{"compound": "monoclinic BaGeO5Sn", "space_group": "C2/c, monoclinic", "method": "r²SCAN", "electron effective mass m* [m0]": 0.36}
{"compound": "monazite-type calcium selenate", "method": "r²SCAN", "electron effective mass m* [m0]": 0.58}
{"compound": "orthorhombic BFe2O5Sc", "space_group": "Pbam, orthorhombic", "method": "r2SCAN+U", "electron effective mass m* [m0]": 2.70}
{"compound": "monoclinic AsP3Si2Zn2", "space_group": "C2, monoclinic", "method": "r²SCAN", "electron effective mass m* [m0]": 0.39}
{"compound": "trigonal Bi2Pb2S3Se2", "space_group": "P-3m1, trigonal", "method": "r2SCAN+rVV10", "electron effective mass m* [m0]": 0.22}
{"compound": "monoclinic Bi2S6Tl2U", "space_group": "C2/m, monoclinic", "method": "r2SCAN+rVV10", "electron effective mass m* [m0]": 6.50}
{"compound": "MnNbVO6", "space_group": "P21/m", "method": "r2SCAN+U", "electron effective mass m* [m0]": 9.50}
{"compound": "monoclinic C2Cl4O2", "space_group": "P2_1/c, monoclinic", "method": "r2SCAN+rVV10", "electron effective mass m* [m0]": 7.20}
{"compound": "monoclinic C2H5O3Re", "space_group": "P2_1/c, monoclinic", "method": "r2SCAN+rVV10", "electron effective mass m* [m0]": 15.00}
{"compound": "hexagonal Ba3Cl3F6In", "space_group": "P6_3/m, hexagonal", "method": "r²SCAN", "electron effective mass m* [m0]": 0.84}
{"compound": "monoclinic Br6Cs3In2Tl", "space_group": "C2/m, monoclinic", "method": "r2SCAN+rVV10", "electron effective mass m* [m0]": 0.49}
{"compound": "monoclinic I4LiU", "space_group": "C2/m, monoclinic", "method": "r2SCAN+rVV10", "electron effective mass m* [m0]": 0.99}
{"compound": "cubic At6Cs2LiSc", "space_group": "Fm-3m, cubic", "method": "r2SCAN+rVV10", "electron effective mass m* [m0]": 2.30}
{"compound": "orthorhombic CuS5ScSn2", "space_group": "Cmc2_1, orthorhombic", "method": "r²SCAN", "electron effective mass m* [m0]": 0.96}
{"compound": "monoclinic Cl2FTb", "space_group": "C2/c, monoclinic", "method": "r²SCAN", "electron effective mass m* [m0]": 2.00}
{"compound": "monoclinic FHKO3P", "space_group": "P2_1, monoclinic", "method": "r²SCAN", "electron effective mass m* [m0]": 0.56}
{"compound": "monoclinic Ce2Na3Se6Y", "space_group": "C2/m, monoclinic", "method": "r2SCAN+rVV10", "electron effective mass m* [m0]": 2.20}
{"compound": "orthorhombic CeH4Tc", "space_group": "Ama2, orthorhombic", "method": "r²SCAN", "electron effective mass m* [m0]": 0.76}
{"compound": "triclinic C20H18N2O2S2", "space_group": "P-1, triclinic", "method": "r2SCAN+rVV10", "electron effective mass m* [m0]": 7.30}
{"compound": "trigonal F9Ni2PbRb3", "space_group": "P-3m1, trigonal", "method": "r2SCAN+U", "electron effective mass m* [m0]": 3.80}
{"compound": "Li2ZnRhF8", "space_group": "Cmmm", "method": "r²SCAN", "electron effective mass m* [m0]": 34.00}
{"compound": "tetragonal BeGeNa2Se4", "space_group": "I-4, tetragonal", "method": "r²SCAN", "electron effective mass m* [m0]": 1.60}
{"compound": "CrTiMoO6", "space_group": "P42nm", "method": "r2SCAN+U", "electron effective mass m* [m0]": 1.30}
{"compound": "SrCr(PO4)2", "space_group": "C2/m", "method": "r2SCAN+U", "electron effective mass m* [m0]": 1.40}